DFT results

Sc$_4$GaO in Cmcm
functional: r2SCAN
occupation n_2p per O atom: 4.9
barycentre of the filled part of the O 2p band referenced to the Fermi energy: -6.99 eV

SrAgGaSn$_2$ in I$\bar{4}$m2
functional: r2SCAN
occupation n_4d per Ag atom: 9.8
barycentre of the filled part of the Ag 4d band referenced to the Fermi energy: -5.26 eV
occupation n_4s per Ga atom: 1.3
barycentre of the filled part of the Ga 4s band referenced to the Fermi energy: -6.31 eV
occupation n_4p per Ga atom: 2.2
barycentre of the filled part of the Ga 4p band referenced to the Fermi energy: -3.82 eV

Mg$_2$Ag$_5$In$_2$ in Amm2
functional: r2SCAN
occupation n_4d per Ag atom: 9.8
barycentre of the filled part of the Ag 4d band referenced to the Fermi energy: -5.54 eV
occupation n_5s per In atom: 1.4
barycentre of the filled part of the In 5s band referenced to the Fermi energy: -6.32 eV
occupation n_5p per In atom: 3.2
barycentre of the filled part of the In 5p band referenced to the Fermi energy: -3.12 eV

Gd(OH)$_2$Cl in P2$_1$/m
functional: r2SCAN
occupation n_5d per Gd atom: 1.1
occupied Gd 5d band centre relative to the VBM: -2.55 eV
occupation n_4f per Gd atom: 7.1
occupied Gd 4f band centre relative to the VBM: -2.47 eV
occupation n_2p per O atom: 4.9
occupied O 2p band centre relative to the VBM: -2.55 eV

potassium hexafluorocobaltate(III) in C2/m
functional: r²SCAN+U
occupation n_3p per K atom: 6.0
occupied K 3p band centre relative to the VBM: -10.31 eV
occupation n_3d per Co atom: 6.6
occupied Co 3d band centre relative to the VBM: -4.19 eV
occupation n_2p per F atom: 5.7
occupied F 2p band centre relative to the VBM: -1.83 eV

LaNiZn2Al in Imm2
functional: r2SCAN
occupation n_3d per Zn atom: 9.9
barycentre of the filled part of the Zn 3d band referenced to the Fermi energy: -7.33 eV
occupation n_3p per Al atom: 2.8
barycentre of the filled part of the Al 3p band referenced to the Fermi energy: -2.75 eV

LaPdPt in Cmcm
functional: r2SCAN
occupation n_5d per La atom: 2.0
barycentre of the filled part of the La 5d band referenced to the Fermi energy: -2.94 eV
occupation n_4f per La atom: 0.2
barycentre of the filled part of the La 4f band referenced to the Fermi energy: -2.55 eV
occupation n_4d per Pd atom: 9.2
barycentre of the filled part of the Pd 4d band referenced to the Fermi energy: -3.33 eV

TlInPo$_2$ in I4/mcm
functional: r²SCAN+rVV10
occupation n_5p per In atom: 1.7
occupied In 5p band centre relative to the VBM: -4.24 eV
occupation n_6p per Po atom: 4.2
occupied Po 6p band centre relative to the VBM: -2.13 eV

Zr$_2$Rh$_2$Ag in P4/mbm
functional: r2SCAN
occupation n_4d per Zr atom: 2.9
barycentre of the filled part of the Zr 4d band referenced to the Fermi energy: -2.62 eV
occupation n_4d per Rh atom: 8.3
barycentre of the filled part of the Rh 4d band referenced to the Fermi energy: -2.89 eV
occupation n_4d per Ag atom: 9.8
barycentre of the filled part of the Ag 4d band referenced to the Fermi energy: -4.92 eV

La$_3$Cu$_3$Bi$_4$ in I$\bar{4}$3d
functional: r²SCAN+rVV10
occupation n_6s per Bi atom: 1.7
occupied Bi 6s band centre relative to the VBM: -10.79 eV
occupation n_6p per Bi atom: 3.6
occupied Bi 6p band centre relative to the VBM: -2.35 eV

La7SbS5 in Cmcm
functional: r²SCAN+rVV10
occupation n_5p per Sb atom: 3.6
barycentre of the filled part of the Sb 5p band referenced to the Fermi energy: -2.58 eV
occupation n_3p per S atom: 4.5
barycentre of the filled part of the S 3p band referenced to the Fermi energy: -4.58 eV

ZrPtSn in P6$_3$mc
functional: r2SCAN
occupation n_4d per Zr atom: 3.0
barycentre of the filled part of the Zr 4d band referenced to the Fermi energy: -2.93 eV
occupation n_5d per Pt atom: 8.9
barycentre of the filled part of the Pt 5d band referenced to the Fermi energy: -4.43 eV
occupation n_5s per Sn atom: 1.4
barycentre of the filled part of the Sn 5s band referenced to the Fermi energy: -8.72 eV

WRu2Pt4 in C2/m
functional: r2SCAN
occupation n_5d per W atom: 4.7
barycentre of the filled part of the W 5d band referenced to the Fermi energy: -3.52 eV
occupation n_4d per Ru atom: 7.2
barycentre of the filled part of the Ru 4d band referenced to the Fermi energy: -2.90 eV
occupation n_5d per Pt atom: 8.9
barycentre of the filled part of the Pt 5d band referenced to the Fermi energy: -3.98 eV

Eu$_3$Ni$_4$Ga$_4$ in I$\bar{4}$3m
functional: r2SCAN
occupation n_4s per Ga atom: 1.2
barycentre of the filled part of the Ga 4s band referenced to the Fermi energy: -6.53 eV
occupation n_4p per Ga atom: 2.2
barycentre of the filled part of the Ga 4p band referenced to the Fermi energy: -2.38 eV

La$_6$Rh$_2$Sn in C2/m
functional: r2SCAN
occupation n_5d per La atom: 2.2
barycentre of the filled part of the La 5d band referenced to the Fermi energy: -1.65 eV
occupation n_4f per La atom: 0.2
barycentre of the filled part of the La 4f band referenced to the Fermi energy: -1.56 eV
occupation n_4d per Rh atom: 8.2
barycentre of the filled part of the Rh 4d band referenced to the Fermi energy: -2.75 eV

ThCo$_2$Ge$_2$ in I4/mmm
functional: r2SCAN
occupation n_6d per Th atom: 2.9
barycentre of the filled part of the Th 6d band referenced to the Fermi energy: -2.83 eV
occupation n_5f per Th atom: 0.5
barycentre of the filled part of the Th 5f band referenced to the Fermi energy: -1.78 eV
occupation n_3d per Co atom: 7.9
barycentre of the filled part of the Co 3d band referenced to the Fermi energy: -1.79 eV

C$_{16}$H$_{12}$ClN$_3$S in P$\bar{1}$
functional: r²SCAN+rVV10
occupation n_2p per C atom: 2.8
occupied C 2p band centre relative to the VBM: -5.01 eV
occupation n_1s per H atom: 0.7
occupied H 1s band centre relative to the VBM: -5.75 eV
occupation n_2p per N atom: 3.4
occupied N 2p band centre relative to the VBM: -3.90 eV

FrScO2 in Pna21
functional: r2SCAN
occupation n_3d per Sc atom: 1.3
occupied Sc 3d band centre relative to the VBM: -1.41 eV
occupation n_2p per O atom: 5.1
occupied O 2p band centre relative to the VBM: -1.07 eV

Yb$_4$Zr$_3$O$_{12}$ in P1
functional: r2SCAN
occupation n_5d per Yb atom: 1.1
occupied Yb 5d band centre relative to the VBM: -3.25 eV
occupation n_4f per Yb atom: 13.1
occupied Yb 4f band centre relative to the VBM: -1.29 eV
occupation n_4d per Zr atom: 1.7
occupied Zr 4d band centre relative to the VBM: -3.65 eV

MgPd$_3$Au$_3$ in P6$_3$/m
functional: r2SCAN
occupation n_4d per Pd atom: 9.5
barycentre of the filled part of the Pd 4d band referenced to the Fermi energy: -2.41 eV
occupation n_5d per Au atom: 9.8
barycentre of the filled part of the Au 5d band referenced to the Fermi energy: -4.36 eV

La$_3$Pd$_7$As$_4$ in C2/m
functional: r2SCAN
occupation n_4s per As atom: 1.5
barycentre of the filled part of the As 4s band referenced to the Fermi energy: -11.39 eV
occupation n_4p per As atom: 3.6
barycentre of the filled part of the As 4p band referenced to the Fermi energy: -3.42 eV

C$_{12}$H$_{15}$N$_3$O$_4$ in P1
functional: r²SCAN+rVV10
occupation n_2p per C atom: 2.6
occupied C 2p band centre relative to the VBM: -5.40 eV
occupation n_1s per H atom: 0.6
occupied H 1s band centre relative to the VBM: -5.86 eV
occupation n_2p per O atom: 4.6
occupied O 2p band centre relative to the VBM: -3.80 eV

Ta$_6$Nb in R$\bar{3}$
functional: r2SCAN
occupation n_5d per Ta atom: 4.0
barycentre of the filled part of the Ta 5d band referenced to the Fermi energy: -1.71 eV
occupation n_4d per Nb atom: 4.3
barycentre of the filled part of the Nb 4d band referenced to the Fermi energy: -1.64 eV

ordered LiBa$_{0.5}$Sr$_{0.5}$As$_{0.5}$P$_{0.5}$ in P3m1
functional: r2SCAN
occupation n_5p per Ba atom: 6.0
occupied Ba 5p band centre relative to the VBM: -13.13 eV
occupation n_4s per As atom: 1.7
occupied As 4s band centre relative to the VBM: -9.27 eV
occupation n_4p per As atom: 5.0
occupied As 4p band centre relative to the VBM: -1.20 eV

ordered Hf$_3$In$_{0.5}$Ga$_{0.5}$ in P4/mmm
functional: r2SCAN
occupation n_5d per Hf atom: 3.1
barycentre of the filled part of the Hf 5d band referenced to the Fermi energy: -1.68 eV
occupation n_5s per In atom: 1.0
barycentre of the filled part of the In 5s band referenced to the Fermi energy: -6.61 eV
occupation n_5p per In atom: 2.5
barycentre of the filled part of the In 5p band referenced to the Fermi energy: -2.78 eV

GaPO$_2$S$_2$ in C2
functional: r2SCAN
occupation n_2p per O atom: 4.9
occupied O 2p band centre relative to the VBM: -4.32 eV
occupation n_3p per S atom: 4.5
occupied S 3p band centre relative to the VBM: -2.23 eV

LaMgPd$_2$Ga in I$\bar{4}$m2
functional: r2SCAN
occupation n_4s per Ga atom: 1.4
barycentre of the filled part of the Ga 4s band referenced to the Fermi energy: -6.55 eV
occupation n_4p per Ga atom: 2.5
barycentre of the filled part of the Ga 4p band referenced to the Fermi energy: -2.85 eV

ordered TiIrCuGa$_{0.5}$Al$_{0.5}$ in P$\bar{4}$m2
functional: r2SCAN
occupation n_3d per Ti atom: 2.9
barycentre of the filled part of the Ti 3d band referenced to the Fermi energy: -2.48 eV
occupation n_5d per Ir atom: 8.1
barycentre of the filled part of the Ir 5d band referenced to the Fermi energy: -3.34 eV
occupation n_3d per Cu atom: 9.7
barycentre of the filled part of the Cu 3d band referenced to the Fermi energy: -3.49 eV

Ra$_2$PtPuO$_6$ in Fm$\bar{3}$m
functional: r²SCAN+U
occupation n_5d per Pt atom: 7.6
occupied Pt 5d band centre relative to the VBM: -3.78 eV
occupation n_6d per Pu atom: 1.7
occupied Pu 6d band centre relative to the VBM: -4.03 eV
occupation n_5f per Pu atom: 4.8
occupied Pu 5f band centre relative to the VBM: -1.75 eV

Zr$_4$Mo$_2$Sn$_3$C$_3$ in C2/c
functional: r2SCAN
occupation n_4d per Zr atom: 3.0
barycentre of the filled part of the Zr 4d band referenced to the Fermi energy: -3.06 eV
occupation n_4d per Mo atom: 5.1
barycentre of the filled part of the Mo 4d band referenced to the Fermi energy: -3.06 eV
occupation n_5s per Sn atom: 1.4
barycentre of the filled part of the Sn 5s band referenced to the Fermi energy: -7.90 eV

barium pyroborate in P2$_1$/c
functional: r2SCAN
occupation n_5p per Ba atom: 5.9
occupied Ba 5p band centre relative to the VBM: -10.47 eV
occupation n_2p per B atom: 1.1
occupied B 2p band centre relative to the VBM: -4.09 eV
occupation n_2p per O atom: 5.1
occupied O 2p band centre relative to the VBM: -2.28 eV

CaLa5Ag6 in Cmmm
functional: r2SCAN
occupation n_5d per La atom: 2.3
barycentre of the filled part of the La 5d band referenced to the Fermi energy: -1.70 eV
occupation n_4f per La atom: 0.1
barycentre of the filled part of the La 4f band referenced to the Fermi energy: -1.57 eV
occupation n_4d per Ag atom: 9.7
barycentre of the filled part of the Ag 4d band referenced to the Fermi energy: -5.04 eV